Calculated properties

Al₆AsN₅ [P31m, no. 157] by PBE0 → calculated VBM–CBM gap 4.67 eV
Tl₄SSe [P1̄, no. 2] by hybrid DFT (HSE06) (remark: doubtful: it relaxed to a cell whose proportions differ from the given one's by over 8%) → calculated VBM–CBM gap 0.24 eV
Sr₆Pt₂Pd intermetallic [P3̄1m, no. 162], (112̄0) slab, 11.0 Å film by hybrid DFT (HSE06) → calculated VBM–CBM gap 0.00 eV
strontium gold germanide (SrAu₆Ge) [R3̄m, no. 166], (112̄0) slab, 13.7 Å film by hybrid DFT (HSE06) → calculated VBM–CBM gap 0.00 eV